Simulation summary

## reaction Mo(cyclo[CCHCHCHCH])* → Mo* + cyclo[CCHCHCHCH]* on Si-terminated tetragonal MoSi2(112)
RPBE//rev-vdW-DF2 results
remark: this method puts whole depositions too far uphill
ΔE_rxn (species adsorbed separately): 2.17 eV

## anatase TiO2 co-doped with 1 Dy and 1 Ta on Ti sites per 8 formula units, lowest arrangement found, stress-free, space group P1, the ideal anatase cell's axes a ≤ b
PBEsol on r²SCAN+rVV10 geometries results
remark: not checked against measurements
average tantalum Born charge along a: 8.79 e
bb component of the Born effective charge tensor averaged over Ta sites: 7.18 e
average c-axis Born charge of tantalum: 7.01 e
average oxygen Born charge along a: -3.14 e
bb component of the Born effective charge tensor averaged over O sites: -3.03 e
average c-axis Born charge of oxygen: -2.67 e

## 4H-SiC, Pd atom occupying a C lattice site (Pd_C), 4H polytype, hexagonal (h) C site, charge +2, no free-carrier scattering, 1e20 defects/cm³, 300 K, relaxation-time approximation
r²SCAN + T-matrix and Boltzmann transport results
remark: this method missed its lab check on dopants that give free carriers; the defect's scattering is probably a little low
frequency below which phonons carry 50% of the heat: 5.2 THz
phonon MFP Λ at κ_cum/κL = 50%: 230 nm

## pristine TiN(100) compared to amorphous Si3N4 bearing NH2 (4.3 nm⁻²) and NH (4.3 nm⁻²), initial uptake of RuO4 after the inhibitor butylamine (100 Pa; a full layer wherever it stays), precursor at 10 Pa
transition-state theory on rev-vdW-DF2//r²SCAN+rVV10 (no better than guessing on published processes) results
remark: this method missed its lab check on sticking probabilities; first steps on ideal surfaces, not a film's selectivity; one patch of a glass that a learned potential made; the slab has a lower form; this approach missed its lab check on selectivity; uptake on Si3N4 may be too low; uptake on TiN(100) is rough
log₁₀ of the uptake selectivity ratio, TiN(100) over Si3N4, at 150 °C: 9.5
log₁₀ of the uptake selectivity ratio, TiN(100) over Si3N4, at 250 °C: 9.0

## free-standing wurtzite (P6_3mc) ZnO(0001) slab with 6 cation layers, 2×2 cell, with 2 × (NH2⁻ added on the positive face and H⁺ added on the negative face) per 36 Å² cell
r²SCAN+rVV10 results
remark: not checked against measurements
out-of-plane distance between metal-ion layers 1 and 2, numbered from the positively poled face: 2.627 Å
out-of-plane distance between metal-ion layers 2 and 3, numbered from the positively poled face: 2.601 Å
out-of-plane distance between metal-ion layers 3 and 4, numbered from the positively poled face: 2.608 Å
out-of-plane distance between metal-ion layers 4 and 5, numbered from the positively poled face: 2.608 Å
out-of-plane distance between metal-ion layers 5 and 6, numbered from the positively poled face: 2.614 Å

## amorphous 2:3:1 indium-gallium-zinc oxide, In atom (bonded to 6 O; 2.95 Å from the defect) at interstitial H (charge -1; as a hydroxyl; nearest metals Ga at 2.5 Å, Ga at 2.7 Å, In at 2.8 Å, In at 3.0 Å and Ga at 3.2 Å)
HSE06 on r²SCAN geometries results
remark: such values missed their lab check, which had only other elements; a learned potential made the glass; it may ionize in a larger cell; metals trap two of the electrons, and in HSE06 such forms are almost never as stable as charge +1; the sign means little, as η is near 1
¹¹⁵In nuclear quadrupole coupling constant (C_Q): -224 MHz

## β-Si3N4(0001) (6.0 NH2/nm², 6.0 NH/nm²), Ta atom (bonded to 5 Cl, and to N of the surface) of intact adsorbed TaCl5, coverage 0.67 per nm²
r²SCAN on r²SCAN+rVV10 geometries results
remark: a bond of the surface opens; less sure, as electrons probably drifted into a level that the hole pulls down
Ta Bader charge (core-hole state, incl. hole charge): 2.28 e
core-hole-induced increase in the adsorbate's Bader electron count (overestimates CT): 0.47

## Zr-doped SrTiO3 perovskite (6 Zr replacing Ti per 8 f.u.), one quasi-random cell, stress-free
r²SCAN+rVV10 results
remark: not checked against measurements
ΔEf w.r.t. 0.25 SrTiO3 + 0.75 SrZrO3 (both perovskite): 60.5 meV per formula unit

## a-InGaZnO4 (low density, 5.53 g/cc), O atom (of a hydroxyl; neighbours Zn at 2.19 Å (which has 4 O), In at 2.20 Å (5 O), In at 2.28 Å (6 O); H at 0.971 Å; 0.97 Å from the defect) at an O vacancy holding two H (charge +2; as one H on metal and a hydroxyl; the missing O was bonded to 1 In and 2 Ga; nearest metals Ga at 1.7 Å, In at 2.2 Å, Ga at 2.5 Å, Zn at 3.0 Å and Ga at 3.5 Å)
HSE06 on r²SCAN geometries results
remark: such values missed their lab check; a learned potential made the glass
nuclear quadrupole coupling constant C_Q of ¹⁷O: -5.95 MHz
asymmetry parameter η of the electric field gradient tensor: 0.86

## two H sitting in one O vacancy of amorphous In-Zn oxide having In:Zn = 1:5, mean over sites
DD-PBE0 + transition-state theory with r²SCAN prefactors results
remark: a learned potential made the glass; not checked against measurements; a larger cell would probably lower r2SCAN's barrier at most sites
common logarithm of the lowest-barrier rate per second for one of two metal-bound H moving to form a hydroxyl, the other H staying on metal, q = 0, 100 °C: -1.1
common logarithm of the lowest-barrier rate per second for one of two metal-bound H moving to form a hydroxyl, the other H staying on metal, q = 0, 250 °C: 3.0
common logarithm of the lowest-barrier rate per second for one of two metal-bound H moving to form a hydroxyl, the other H staying on metal, q = 0, 400 °C: 5.4

## Si(100)-(2×1), with one H on each dimer atom, reaction Mo(CO)6 → Mo(CO)5* + CO, 1.18 nm² cell
r²SCAN+rVV10 results
remark: this method missed its lab check on barriers
reaction barrier from the adsorbed state: 1.44 eV
apparent activation energy relative to the separated reactants: 1.03 eV

## the gas-phase reaction La(NEt2)3 → LaH(NEt2)2 + EtN=CHMe
transition-state theory on CCSD(T)//PBE0-D3(BJ) results
remark: not checked against measurements; the saddle lies below the separated products
log10 of the HPL rate constant k∞ in s⁻¹ at 200 °C: 0.9
log10 of the HPL rate constant k∞ in s⁻¹ at 300 °C: 4.4
log10 of the HPL rate constant k∞ in s⁻¹ at 400 °C: 6.3